Simulation summary

compound  system  functional  remark  change in adsorption energy from the clean surface (positive if weaker) [eV]
Mo(N(CH3)2)4 adsorbed on Mo(321) precovered with 5.4 CH3 per nm²  slab cell with a surface area of 1.67 nm²  RPBE//rev-vdW-DF2  the same calculation in rev-vdW-DF2 missed its lab check on clean surfaces; the layer rearranges into a higher form than its reference, and a lower one may exist; an adsorbed state may be short-lived; the search may have missed a lower arrangement of the layer  3.15
Rh(acac)(CO)2 adsorbed on Rh(211) precovered with 7.9 O per nm²  1.78 nm² cell, acac: acetylacetonate  RPBE//rev-vdW-DF2  the same calculation in rev-vdW-DF2 missed its lab check on clean surfaces; the surface itself rearranges; an adsorbed state may be short-lived; it binds differently on the clean surface  2.00
Al(CH<sub>3</sub>)<sub>2</sub>Cl(ads) on RuAl(100) (Al-term., 11.2 CO/nm² preadsorbed)  slab cell with a surface area of 1.07 nm²  optB88-vdW//rev-vdW-DF2  the same calculation in rev-vdW-DF2 missed its lab check on clean surfaces; it binds differently on the clean surface  1.33
Al(C2H5)3 adsorbed on Al/Ni-terminated NiAl(110) precovered with 1.2 iPr-amd per nm²  1.64 nm² cell, iPr-amd: N,N'-diisopropylacetamidinate  RPBE//rev-vdW-DF2  the same calculation in rev-vdW-DF2 missed its lab check on clean surfaces; the layer rearranges into a higher form than its reference, and a lower one may exist; the clean surface's cell may differ in width  1.39
Co(CO)(NO) adsorbed on the O-precovered (11.0 nm⁻²), Al/Co-terminated CoAl(110) surface  slab cell with a surface area of 0.91 nm²  RPBE//rev-vdW-DF2  the same calculation in rev-vdW-DF2 missed its lab check on clean surfaces; the surface itself rearranges; a ligand is bound by another atom than usual  0.97
Ta(CH<sub>3</sub>)<sub>3</sub>Cl<sub>2</sub>(ads) on Al<sub>3</sub>Ta(110) (Al-term., 5.0 C<sub>2</sub>H<sub>5</sub>/nm² preadsorbed)  slab cell with a surface area of 1.4 nm²  RPBE//rev-vdW-DF2  the same calculation in rev-vdW-DF2 missed its lab check on clean surfaces; it binds differently on the clean surface  0.07
SiH<sub>4</sub> coadsorbed with a pre-existing acetylacetonate adlayer (2.6 acac per nm²) on a Co/Si-terminated CoSi(100) slab  1.56 nm² cell, acac: acetylacetonate  r2SCAN+rVV10//rev-vdW-DF2  the same calculation in rev-vdW-DF2 missed its lab check on clean surfaces; it may split as it lands; the slab's lower magnetic state isn't used; the clean surface's cell may differ in width  0.42
HCOO(ads) on Ru(0001) at a preadsorbed hfac coverage of 1.3 nm⁻²  1.59 nm² cell, hfac: hexafluoroacetylacetonate  rev-vdW-DF2  this method missed its lab check on clean surfaces; the clean surface's cell may differ in width  -0.12
CH<sub>3</sub> surface species on the silicon termination of C54-TiSi<sub>2</sub>(111) with C<sub>6</sub>H<sub>6</sub> preadsorbed at an areal density of 1.7 nm⁻²  slab cell with a surface area of 1.82 nm²  optB88-vdW//rev-vdW-DF2  the same calculation in rev-vdW-DF2 missed its lab check on clean surfaces; the clean surface's cell may differ in width  0.00
SiH3Cl adsorbed on Ni/Si-terminated NiSi(111) precovered with 1.7 CH2CHCH2 per nm²  1.16 nm² cell  RPBE//rev-vdW-DF2  the same calculation in rev-vdW-DF2 missed its lab check on clean surfaces; it binds differently on the clean surface  0.05
Al(CH3)2Cl adsorbed on Al-terminated θ-CuAl2(001) precovered with 3.8 (Cp) per nm²  slab cell with a surface area of 1.83 nm²  RPBE//rev-vdW-DF2  the same calculation in rev-vdW-DF2 missed its lab check on clean surfaces; the surface itself rearranges; an adsorbed state may be short-lived; the search may have missed a lower arrangement of the layer; the clean surface's cell may differ in width; it binds differently on the clean surface  0.50
BH<sub>2</sub>(ads) on Ir(111) at a preadsorbed hfac coverage of 1.9 nm⁻²  1.61 nm² cell, hfac: hexafluoroacetylacetonate  RPBE//rev-vdW-DF2  the same calculation in rev-vdW-DF2 missed its lab check on clean surfaces; the clean surface's cell may differ in width  0.22
Si<sub>2</sub>Cl<sub>6</sub>* on Mo<sub>3</sub>Si(110) (Si-terminated) with 14.8 F per nm² pre-adsorbed  slab cell with a surface area of 1.35 nm²  rev-vdW-DF2  this method missed its lab check on clean surfaces; the surface itself rearranges; the layer rearranges into a lower form than its reference; may include a further rebuilding of the surface; it binds differently on the clean surface  0.25
TiF adsorbed on Al-terminated γ-TiAl(110) precovered with 17.5 Al per nm²  1.37 nm² cell  RPBE//rev-vdW-DF2  the same calculation in rev-vdW-DF2 missed its lab check on clean surfaces; may include the slab's own magnetism  0.04
Si2H6 adsorbed on Si-terminated MnP-type RhSi(011) (axes b < a < c) precovered with 4.4 PF3 per nm²  slab cell with a surface area of 1.58 nm²  r2SCAN+rVV10//rev-vdW-DF2  the same calculation in rev-vdW-DF2 missed its lab check on clean surfaces; an adsorbed state may be short-lived; it binds differently on the clean surface  0.70
SiH2CH3 adsorbed on Si-terminated tetragonal WSi2(112) precovered with 4.0 N(CH3)2 per nm²  1.24 nm² cell  optB88-vdW//rev-vdW-DF2  the same calculation in rev-vdW-DF2 missed its lab check on clean surfaces; an adsorbed state may be short-lived  0.48